First-principles data

ruthenium (0001) bearing a complete H adlayer in the fcc positions, C atom (bonded to H and 2 N; C-N 1.33 to 1.35 Å) of intact adsorbed 1,2,4-triazole, θ = 0.99 nm⁻² / PBEsol ΔSCF on r2SCAN+rVV10 geometries (remark: not checked against measurements) / core-level C 1s binding-energy shift (relative to C bonded to H and 2 N in gaseous triazole, 1.32 and 1.36 Å from its heavy neighbours, after adding the adsorbate-free surface's work function) -1.21 eV
a-HfO2 with a surface OH coverage of 6.7 per nm², reaction [C4H9S]* + HfCp2Me2 → Me* + [C4H9S]Hf(C5H5)2Me (HfCp2Me2 = bis(cyclopentadienyl)dimethylhafnium) at a full inhibitor layer of butanethiol (bound by BuSH + OH* → C4H9S* + H2O; 3.3 per nm²), 1.19 nm² supercell / r2SCAN+rVV10 (remark: not checked against measurements; an unconfirmed saddle; one patch of a glass that a learned potential made) / transition-state energy (relative to the separated reactants) 0.50 eV / activation barrier (from the adsorbed state) 1.22 eV
amorphous In-Ga oxide (In:Ga = 3:1), Ga atom (bonded to 4 O at 1.83 to 1.91 Å) (the lower in coupling of 2 such), defect-free, quenched sample 3 / LAK on r2SCAN geometries (remark: such values missed their lab check; a learned potential made the glass; the sign means little, as η is near 1) / quadrupole coupling C_Q of ⁷¹Ga -9.0 MHz
amorphous InGaZnO4 quenched at 3 K/ps, O atom (bonded to 3 In and 1 Zn at 1.95 to 2.21 Å), quenched sample no. 5, free of defects / HSE06 on r2SCAN geometries (remark: such values missed their lab check; a learned potential made the glass) / quadrupole coupling C_Q of ¹⁷O -1.87 MHz
gaseous AlH(NMe2)2, name: bis(dimethylamido)hydridoaluminium / binary-encounter-Bethe (BEB) theory on Hartree-Fock orbitals with an ωB97M-V threshold (remark: not checked against measurements) / peak total electron-impact ionization cross section 18.7 Å² / electron energy at the peak of the ionization cross section 74 eV
TaBe2 (space group Fd-3m), r2SCAN structure / HSE06 + Boltzmann transport with a constant relaxation time (remark: the same calculation in r2SCAN missed its lab check on Hall coefficients for a constant mean free path; the mean Hall coefficient's sign depends on the scattering that is assumed) / ordinary weak-field Hall coefficient at 295 K (negative if electron-like) -0.001 ×10⁻¹⁰ m³/C
monoclinic ZrO2 (space group P21/c), Fe on Zr's site, charge +2, spin 3, about C1 symmetry, nucleus: O with 3 Zr at 2.15 to 2.24 Å, 2.94 Å from the atom with the most spin / DD-PBE0 on HSE06 geometries / isotropic ¹⁷O hyperfine coupling a -7.50 MHz / axial ¹⁷O hyperfine coupling b (A∥ = a + 2b) -19.8 MHz / quadrupole coupling eQVzz/h of ¹⁷O -12.6 MHz / net spin on the atom (in its Voronoi cell) 0.762 electrons
reaction AlH(acac)* → Al(acac)* + H* on Al-terminated RuAl(100), acac: acetylacetonate / RPBE//rev-vdW-DF2 (remark: this method puts whole depositions too far uphill) / reaction energy (each species adsorbed separately) 0.62 eV